Compound; System; Method; Remark; Result
bare rutile SnO2(110); ordered monolayer of the phosphonic acid C11H25O3P (R-PO(OH)2 → RPO3H* + H*, R = undecyl, H* on a surface anion), 3.11 molecules per nm², 2 per cell; rev-vdW-DF2; "sensitive to the slab's thickness; a proton has passed between the heads, so the equation gives their average form"; "number of gauche bonds in the tails 0 per cell; mean number of bonds to the surface 1.5 per molecule; mean bond length from the molecule's O to the surface's Sn 2.10 Å"
MgO; Sn dopant on a Mg site (Sn(Mg)), charge +1, spin 1/2, about Oh symmetry, nucleus: Mg with 6 O at 2.09 to 2.11 Å, 5.96 Å from the atom with the most spin, mean of 12 alike; HSE06; this charge is never the stable one; "quadrupole coupling eQVzz/h of ²⁵Mg 0.18 MHz; net spin on the atom (in its Voronoi cell) 0.001 electrons"
amorphous 3:2:1 indium-gallium-zinc oxide; "Ga atom (neighbours O at 1.90, 1.94, 1.96 and 1.97 Å; nearest metal In at 2.94 Å; 1.96 Å from the defect) at an O vacancy with one H 2.8 Å away (charge 0; as H on metal; the missing O was bonded to 1 In, 1 Ga and 2 Zn; the metals nearest to the vacant site are Ga at 2.0 Å, In at 2.0 Å, Zn at 2.2 Å, Zn at 2.5 Å and In at 3.6 Å)"; HSE06 on r2SCAN geometries; "not checked against measurements; a learned potential made the glass; it may ionize in a larger cell; this method's Ga and In couplings were 30 to 70% too small in two measured radicals; the isotropic part lacks core polarization; this form is never the stable one in HSE06"; "isotropic ⁶⁹Ga hyperfine coupling 758 MHz; principal ⁶⁹Ga hyperfine value (smallest in size) 727 MHz; principal ⁶⁹Ga hyperfine value (middle in size) 729 MHz; principal ⁶⁹Ga hyperfine value (largest in size) 818 MHz"
hydroxylated β-Ga2O3(010) (5.8 terminal OH/nm², 5.8 bridging OH/nm²); adsorbed product of the step O-H* + O-ZnEt* → (O)2Zn* + C2H6 (earlier: ZnEt2 binds at O-H and loses Et as C2H6), adsorbed at an areal density of 0.73/nm²; r2SCAN on r2SCAN+rVV10 geometries; the product may have lower forms; shift of the vacuum level by the adsorbate (relative to the adsorbate-free surface) -0.13 eV
silicon (111) surface, initially bare with a (2×2) adatom and rest-atom structure, with 3.9 × 10¹⁴ Cl atoms/cm² adsorbed; 1.53 nm² supercell; r2SCAN+rVV10; -; "mean Bader charge (added Cl bonded to 1 Si) -0.77 e; mean Cl-Si bond length (added Cl bonded to 1 Si) 2.071 Å"
the gas-phase dissociative ionization e⁻ + Cr(C2Me2)(CO)4 → Cr(CO)4⁺ + MeC≡CMe + 2 e⁻; C2Me2: 2-butyne; B2GP-PLYP-D3(BJ)//ωB97X-D3(BJ); "not checked against measurements; a ground state's spin is unsure"; thermochemical threshold energy at 0 K 10.11 eV
CdTe; tellurium–cadmium divacancy (V(Te)–V(Cd)), charge state 0; r²SCAN; such values missed their lab check, which had only other elements; "initial-state Te 3d binding-energy shift from the perfect crystal (mean over 3 atoms 3.3 Å from the defect's centre) -0.53 eV; initial-state Cd 3d binding-energy shift from the perfect crystal (mean over 3 atoms 4.2 Å from the defect's centre) 0.45 eV; initial-state Cd 3d binding-energy shift from the perfect crystal (mean over 6 atoms 4.8 Å from the defect's centre) -0.17 eV; initial-state Cd 3d binding-energy shift from the perfect crystal (mean over 3 atoms 5.7 Å from the defect's centre) -0.26 eV; initial-state Te 3d binding-energy shift from the perfect crystal (one atom 5.9 Å from the defect's centre) 0.24 eV"
reaction (CH3)2NNH2* → N(CH3)2* + NH2* on Ru(0001) precovered with 1.9 (MeCp) per nm²; supercell area of 1.59 nm²; harmonic transition-state theory on optB88-vdW//rev-vdW-DF2; "the same calculation in rev-vdW-DF2 missed its lab check on clean surfaces' barriers; may be too fast, as any rise to the separated fragments isn't counted"; "log10 of the forward rate constant in s⁻¹ (200 °C) 10.9; log10 of the forward rate constant in s⁻¹ (300 °C) 11.3; log10 of the forward rate constant in s⁻¹ (400 °C) 11.6"
InGaZnO4 (amorphous, low density, 4.75 g/cm³); "hydroxyl's O at interstitial H (charge -1; with two electrons trapped on metals)"; HSE06 on r2SCAN geometries; "such values missed their lab check; a learned potential made the glass; some sites may ionize in a larger cell; some sites aren't minima in HSE06; some sites include a lasting rearrangement of the glass; most sites are probably less stable than at charge +1"; "size of the quadrupole coupling C_Q of ¹⁷O (mean over the 7 sites where it's bonded to 1 In and 1 Zn) 6.33 MHz; size of the quadrupole coupling C_Q of ¹⁷O (mean over the 4 sites where it's bonded to 1 In and 2 Zn) 6.38 MHz"
Mg atom inserted into amorphous Nb2O5; net charge +2, Fermi energy at midgap, cell average over ground-state sites; r2SCAN+rVV10 on r2SCAN geometries; "not checked against measurements; a learned potential made the glass; the glass settled further in some cells"; "solution energy (against bulk Mg) -5.66 eV; solution energy (against a free Mg atom) -7.47 eV"
SiO2 over Si3N4; "Si atom (bonded to 3 O at 1.60 to 1.62 Å and 1 N at 1.69 Å; 4.2 Å from the defect's centre; 0.4 Å into the amorphous SiO2 from the interface) at interstitial O (charge 0; 0.5 Å into the amorphous Si3N4 from the interface) in a stack"; PBEsol ΔSCF on HSE06 geometries; "atoms' shifts narrowly missed their lab check; one small model of the interface; the frozen core made Si's shifts 12% too large in test molecules; includes this model's interface dipole"; "core-level Si 2p binding-energy shift (relative to the mean line inside the amorphous Si3N4 without the defect) 0.62 eV; initial-state part of the Si 2p shift (relative to the mean line inside the amorphous Si3N4 without the defect) -0.05 eV; final-state (screening) part of the Si 2p shift (relative to the mean line inside the amorphous Si3N4 without the defect) 0.67 eV"
SiH(CH3)3(ads) on Mo(110) with an initial acetylacetonate coverage of 2.3 per nm²; 1.75 nm² cell, acac: acetylacetonate; RPBE//rev-vdW-DF2; "the same calculation in rev-vdW-DF2 missed its lab check on clean surfaces; the layer has a lower arrangement that the search missed"; adsorption energy (negative if bound) 0.31 eV